At the PBEsol on HSE06 geometries level, P on Ge's site next to a vacancy of Ge in diamond-cubic Ge [Fd-3m] (at the measured lattice, charge -2, spin 1/2, about Cs symmetry, nucleus: Ge with 3 Ge at 2.48 to 2.53 Å, with the most spin, mean of 2 alike) (remark: probably depends on the cell's size; sensitive to the k-mesh; the isotropic part lacks core polarization) shows a ⁷³Ge Fermi contact hyperfine interaction of -124 MHz and a ⁷³Ge axial hyperfine parameter b (defined by A∥ = a + 2b) of -4.08 MHz.